At the PBE+U level, the (001) surface of ZnSnO3 (space group C2/m) (11.8 Å film) shows an ionization energy of 7.82 eV.
At the DFT (LDA) level, a (11-20)-oriented surface of GaInAsSb (space group No. 160) (film 8.5 angstroms in thickness) shows an ionization energy of 4.93 eV.